Calculated properties

| Compound | Symmetry | Theory | Result |
|---|---|---|---|
| sodium lanthanum selenide (NaLa5Se8) | I-4, tetragonal | r2SCAN+rVV10 | electron density of states mass 0.73 m_e; effective density of conduction states at 300 K 1.6e+19 per cm³; distance to the next conduction band 0.15 eV; hole mass 1.1 m_e; hole density of states mass 4.4 m_e; effective density of valence states at 300 K 2.3e+20 per cm³ |
| CaV2(P2O7)2 | P-1, triclinic | r2SCAN+U | electron density of states mass 16 m_e; effective density of conduction states at 300 K 1.6e+21 per cm³; distance to the next conduction band of its spin 0.22 eV; distance to the conduction bottom of the other spin 1.29 eV; hole mass 13 m_e; hole density of states mass 6.3 m_e |
| Cs2RbPu3F12 | R-3m | r2SCAN meta-GGA | electron density of states mass 19 m_e; effective density of conduction states at 300 K 2.1e+21 per cm³; distance to the next conduction band of its spin 0.00 eV; distance to the conduction bottom of the other spin 0.62 eV; hole mass 45 m_e; hole density of states mass 18 m_e |
| cesium gadolinium zinc oxide (CsGdZnO3) | Cmcm, orthorhombic | r2SCAN meta-GGA | electron density of states mass 0.38 m_e; effective density of conduction states at 300 K 6e+18 per cm³; distance to the next conduction band of its spin 1.18 eV; hole mass 4.9 m_e; hole density of states mass 8.1 m_e; effective density of valence states at 300 K 5.8e+20 per cm³ |
| Fr2(NH3)H2 | Cm | r2SCAN meta-GGA | electron density of states mass 2.3 m_e; effective density of conduction states at 300 K 8.6e+19 per cm³; distance to the next conduction band 0.37 eV; hole mass 1.2 m_e; hole density of states mass 1.4 m_e; effective density of valence states at 300 K 4e+19 per cm³ |
| AuPCl4 | P21/c, monoclinic | r2SCAN+rVV10 | electron density of states mass 1.3 m_e; effective density of conduction states at 300 K 3.9e+19 per cm³; distance to the next conduction band 0.00 eV; hole mass 0.81 m_e; hole density of states mass 1.9 m_e; effective density of valence states at 300 K 6.7e+19 per cm³ |
| Ba3Mn2O8 (barium manganate(V)) | R-3m, rhombohedral | r2SCAN+U | electron density of states mass 7.9 m_e; effective density of conduction states at 300 K 5.6e+20 per cm³; distance to the next conduction band of its spin 0.26 eV; hole mass 8.1 m_e; hole density of states mass 11 m_e; effective density of valence states at 300 K 8.7e+20 per cm³ |
| PuOCl (plutonium oxychloride) | R-3m, rhombohedral | r2SCAN+rVV10 | electron density of states mass 13 m_e; effective density of conduction states at 300 K 1.2e+21 per cm³; distance to the next conduction band of its spin 0.20 eV; hole mass 21 m_e; hole density of states mass 28 m_e; effective density of valence states at 300 K 3.7e+21 per cm³ |
| cesium palladium sulfide (Cs2Pd3S4) | Fmmm, orthorhombic | r2SCAN+rVV10 | electron density of states mass 3.5 m_e; effective density of conduction states at 300 K 1.7e+20 per cm³; distance to the next conduction band 0.14 eV; hole mass 3.2 m_e; hole density of states mass 2.7 m_e; effective density of valence states at 300 K 1.1e+20 per cm³ |
| La2Nd2O4Se3 | Amm2, orthorhombic | r2SCAN meta-GGA | electron density of states mass 0.67 m_e; effective density of conduction states at 300 K 1.4e+19 per cm³; distance to the next conduction band 1.31 eV; hole mass 0.46 m_e; hole density of states mass 3.5 m_e; effective density of valence states at 300 K 1.6e+20 per cm³ |
| potassium copper plutonium telluride (KCuPu2Te4) | Cmcm, orthorhombic | r2SCAN+rVV10 | electron density of states mass 16 m_e; effective density of conduction states at 300 K 1.6e+21 per cm³; distance to the next conduction band of its spin 0.00 eV; hole mass 0.91 m_e; hole density of states mass 0.82 m_e; effective density of valence states at 300 K 1.9e+19 per cm³ |
| PrY3V4O16 | C222 | r2SCAN meta-GGA | electron density of states mass 1.2 m_e; effective density of conduction states at 300 K 3.3e+19 per cm³; distance to the next conduction band 0.35 eV; hole mass 4.8 m_e; hole density of states mass 6.4 m_e; effective density of valence states at 300 K 4.1e+20 per cm³ |
| K5CoO2Se | P4/mmm, tetragonal | r2SCAN+rVV10 | electron density of states mass 1.4 m_e; effective density of conduction states at 300 K 4.3e+19 per cm³; distance to the next conduction band of its spin 0.00 eV; hole mass 25 m_e; hole density of states mass 12 m_e; effective density of valence states at 300 K 1e+21 per cm³ |
| C22H14 (pentacene) | P21, monoclinic | r2SCAN+rVV10 | electron density of states mass 3.9 m_e; effective density of conduction states at 300 K 1.9e+20 per cm³; distance to the next conduction band 0.00 eV; hole mass 2.0 m_e; hole density of states mass 2.1 m_e; effective density of valence states at 300 K 7.7e+19 per cm³ |
| rubidium uranium chloride (RbUCl6) | R-3m, rhombohedral | r2SCAN+U | electron density of states mass 11 m_e; effective density of conduction states at 300 K 9.5e+20 per cm³; distance to the next conduction band of its spin 0.00 eV; hole mass 44 m_e; hole density of states mass 15 m_e; effective density of valence states at 300 K 1.5e+21 per cm³ |
| Na3LiCuTeO6 | C2, monoclinic | r2SCAN meta-GGA | electron density of states mass 7.2 m_e; effective density of conduction states at 300 K 4.9e+20 per cm³; distance to the next conduction band of its spin 1.82 eV; distance to the conduction bottom of the other spin 0.98 eV; hole mass 15 m_e; hole density of states mass 8.4 m_e |